[DD-PBE0] NbTe2Br2 (space group P-1), on the lattice of NbSe2Br2: computed band gap = 0.81 eV
[r2SCAN+rVV10] CoNiRu4 (space group No. 123): volume = 12.4 Å³ per atom
[optB88-vdW] Ta2Pb (space group No. 139): density of states within about 0.2 eV of the Fermi level = 0.443 states/eV per atom, mean Fermi velocity = 5.157 10⁵ m/s, shear modulus (Hill average) = 68.66 GPa, Young's modulus (Hill average) = 177.0 GPa, elastic constant C11 = 221.8 GPa, elastic constant C12 = 129.7 GPa
[DFT (r2SCAN)] Ta2VCo3 (space group No. 166): computed band gap = 0.00 eV
[r2SCANh] ordered Si0.5Sn0.5 (space group No. 186), biaxial ε∥ = +1%, (0001) plane: computed band gap = 0.89 eV
[hybrid DFT (HSE06)] ZnCd5S2Te4 (space group P3m1): computed band gap = 1.06 eV
[DFT (r2SCAN)] K2ScSbTe3S (space group No. 6): mean distance from Te to its 3 nearest neighbours = 3.018 Å, mean distance from S to its 3 nearest neighbours = 2.814 Å
[DFT-LDA] Y3Sc2InN6 (space group C2/m) (remark: doubtful: it includes the strain energy of another functional's geometry): formation energy = -1.82 eV per atom